hybrid DFT (HSE06) predicts that Zn$_{2}$SiS$_{4}$ (space group Fd$\bar{3}$m, cubic) has a theoretical bandgap of 1.8 eV.